First-principles data

With DD-PBE0 on HSE06 geometries, we obtain for Be on Al's site next to a vacancy of N in wurtzite AlN (P63mc) (charge -1, spin 1/2, about Cs symmetry, nucleus: Al with 3 N at 1.90 to 1.91 Å, with the most spin) a ²⁷Al C_Q of -0.95 MHz and a ∫(ρ↑ − ρ↓) dV over the atom's Voronoi cell of 0.261 electrons.
Calculations on a pair made of La at the Al position and an O monovacancy in alpha-alumina (charge +1, spin 1/2, about C1 symmetry, nucleus: Al with 5 O at 1.81 to 1.96 Å, with the most spin) with r2SCAN on HSE06 geometries yield a ²⁷Al C_Q of 2.64 MHz and a ∫(ρ↑ − ρ↓) dV over the atom's Voronoi cell of 0.257 electrons.